Calculated properties

[r2SCAN+rVV10] BLi (space group R-3m, #166): formation energy = -0.18 eV per atom
[r2SCAN] Cu2GeHgS3Te (space group Cm, #8): formation energy = -0.29 eV per atom
[r2SCAN] FeTa (space group R-3m, #166): formation energy = -0.09 eV per atom
[r2SCAN] ScIrSb (space group F-43m): formation energy = -0.97 eV per atom